Computed values

With r2SCAN+rVV10, we obtain for the (010) LiSnSe₂ surface (Cm) a surface energy per unit area of 0.48 J/m^2. With r2SCAN meta-GGA, we obtain for the (13-1) surface of Cu2SnSe2S (Cc) a surface energy per unit area of 0.33 J/m^2. With DFT (PBEsol), we obtain for the (100) CaNbO₃ surface (Pnma) a surface energy per unit area of 1.38 J/m^2. With r2SCAN meta-GGA, we obtain for the (112̄0) HfMn₃ surface (P3m1) a surface energy per unit area of 1.95 J/m^2. Calculations on the (110) surface of spinel MnFe2O4 (Fd-3m) with r2SCAN+U yield a surface energy per unit area of 1.57 J/m^2. Calculations on the (130) Ti₃Be₂Si₃ surface (Cmcm) with r2SCAN meta-GGA yield a surface energy per unit area of 1.92 J/m^2. Calculations on the (010) surface of NdFe6Ga6 (Immm) with r2SCAN meta-GGA yield a surface energy per unit area of 1.50 J/m^2. Calculations on the (001) KBiP₂S₆ surface (P2₁) with r2SCAN+rVV10 yield a surface energy per unit area of 0.30 J/m^2.